Simulation summary

r2SCAN run on Si(110)/SiO2 interface, Si dangling bond (backed by three Si, a centre of the Pb family) with added H near the interface, in the silicon, 0.8 Å away from interface 2 (remark: one site in one model; this method missed its lab check) finished: Si–H bond length in charge state 0 = 1.480 angstrom, harmonic Si-H stretching-mode wavenumber (q = 0) = 2246 cm⁻¹, anharmonic Si-H stretch wavenumber, charge state 0 = 2183 cm⁻¹, harmonic Si–D stretching frequency, charge state 0 = 1616 cm⁻¹, anharmonic Si-D LVM wavenumber, q = 0 = 1583 cm⁻¹
r2SCAN run on Si dangling bond (backed by two Ge and one O) with added H near the interface of HfO2/SiO2 on Si0.75Ge0.25(001) strained to Si, in Si0.75Ge0.25, 0.4 Å from interface 4 (lower (001) face of Si0.75Ge0.25, against SiO2) (remark: one site in one model; this method missed its lab check) finished: Si–H bond length in charge state 0 = 1.487 angstrom, harmonic Si-H stretching-mode wavenumber (q = 0) = 2184 cm⁻¹, anharmonic Si-H stretch wavenumber, charge state 0 = 2113 cm⁻¹, harmonic Si–D stretching frequency, charge state 0 = 1571 cm⁻¹, anharmonic Si-D LVM wavenumber, q = 0 = 1534 cm⁻¹